Simulation summary

## rhombohedral LiSbSe₂ [No. 166], at the lattice parameters of InSbSe₂
PET-OMat-S (machine-learned potential) results
bulk modulus K: 16 GPa

## rhombohedral Al₇As₃Bi₄ [No. 160]
SevenNet-l3i5 (machine-learned potential) results
bulk modulus K: 46 GPa

## tetragonal Cu₂MgSnTe₄ [No. 121]
WC results
bulk modulus K: 53 GPa

## tetragonal Al₂CoCu [No. 123]
PET-OMat-S (machine-learned potential) results
bulk modulus K: 140 GPa

## cubic BiO₃Ti [No. 221]
SevenNet-0 (machine-learned potential) results
bulk modulus K: 188 GPa

## monoclinic indium selenide bromide [No. 11]
rev-vdW-DF2 results
bulk modulus K: 23 GPa

## rhombohedral Hf₃O₈Sc₅ [No. 166]
SevenNet-l3i5 (machine-learned potential) results
bulk modulus K: 164 GPa

## tetragonal hafnium silicon telluride [No. 129], at the lattice parameters of HfSiSe
PBEsol results
bulk modulus K: 180 GPa

## tetragonal Fe₅Ti₄Zr [No. 123]
PBEsol results
bulk modulus K: 201 GPa

## Lu2MnIr4As3 [P-4m2]
SevenNet-l3i5 (machine-learned potential) results
remark: not the ground state; doubtful: it relaxed to a cell whose proportions differ from the given one's by over 8%
bulk modulus K: 150 GPa

## monoclinic I₄PbRb₂ [No. 12]
PET-OMat-S (machine-learned potential) results
bulk modulus K: 9 GPa

## hexagonal BaCu₂Si [No. 194]
PET-OMAD-S (machine-learned potential) results
bulk modulus K: 55 GPa